Simulation summary

* C20H14MnO10 (P-1, no. 2): r2SCAN+rVV10 electron mass (at 14° from [10−1]) 2.9 m_e, electron mass (at 8° from [110]) 12 m_e, electron mass (at 14° from [1−11]) 46 m_e
* Y5Ir (C2/m, no. 12): r²SCAN nearest neighbours (Y–Ir) 2.85 Å, nearest neighbours (Y–Y) 3.32 Å
* NiRu2Pt2 (I4/mmm, no. 139): r²SCAN mean interband ε2 from 800 to 2500 nm 84
* cubic nickel diphosphide (Pa-3, no. 205): r²SCAN mean Bader charge (Ni) 0.18 e, mean Bader charge (P) -0.09 e
* PdPtAgB (R3m, no. 160): r²SCAN field gradient Vzz (Pd) -2.65 ×10²¹ V/m², field gradient's asymmetry (Pd) 0.00, quadrupole coupling size (Pd) 42.3 MHz, highest NQR line (Pd) 12.7 MHz, field gradient Vzz (Ag) -5.95 ×10²¹ V/m², field gradient's asymmetry (Ag) 0.00
* Co3Mn3Sn2O16 (Cm, no. 8): r2SCAN+U electron mass (along b) 4.4 m_e, electron mass (at 9° from the normal to the ab plane) 48 m_e
* Zr2Ni3Al9 (C2/c): r²SCAN field gradient Vzz (Zr) -3.98 ×10²¹ V/m², field gradient's asymmetry (Zr) 0.50, quadrupole coupling size (Zr) 16.9 MHz, highest NQR line (Zr) 4.87 MHz
* Ag2CuInF6 (P21/c, no. 14): r²SCAN electrons per atom (filled shells, Ag 4d) 10, band centre from the Fermi level (filled shells, Ag 4d) -3.15 eV, electrons per atom (filled shells, Cu 3d) 9.6, band centre from the Fermi level (filled shells, Cu 3d) -0.98 eV, electrons per atom (filled shells, In 5s) 0.5, band centre from the Fermi level (filled shells, In 5s) -7.99 eV
* TlSr2OsO6 (P1, no. 1): HSE calculated least direct gap 1.02 eV
* NaMgAsTe3 (P21/m): r2SCAN+rVV10 field gradient Vzz (Na) 0.67 ×10²¹ V/m², field gradient's asymmetry (Na) 0.27, quadrupole coupling size (Na) 1.68 MHz, highest NQR line (Na) 0.850 MHz, field gradient Vzz (Mg) -0.72 ×10²¹ V/m², field gradient's asymmetry (Mg) 0.15
* Ti4Rh3Ir (P4/mmm, no. 123): r²SCAN mean Bader charge (Ti) 1.46 e, mean Bader charge (Rh) -1.41 e, mean Bader charge (Ir) -1.60 e
* ScZrCu6 (Pmm2, no. 25): r²SCAN permittivity at 633 nm (ε1) 0.51, permittivity at 633 nm (ε2) 13
* RbPaAs2O6 (R-3, no. 148): HSE calculated least direct gap 4.35 eV, calculated band gap with spin-orbit coupling 4.19 eV, calculated least direct gap with spin-orbit coupling 4.21 eV
* CsNaPdSb2 (Cmcm, no. 63): r2SCAN+rVV10 nearest neighbours (Pd–Sb) 2.67 Å, nearest neighbours (Na–Pd) 3.00 Å, nearest neighbours (Cs–Sb) 3.84 Å
* Fr2LiMoF6 (Fm-3m, no. 225): r2SCAN+U net magnetic moment 0.30 μB per atom
* C10H12N4O4 (P21): r2SCAN+rVV10 electron density of states mass 10 m_e, effective density of conduction states at 300 K 8.3e+20 per cm³, distance to the next conduction band 0.00 eV, hole mass 9.2 m_e, hole density of states mass 7.4 m_e, effective density of valence states at 300 K 5e+20 per cm³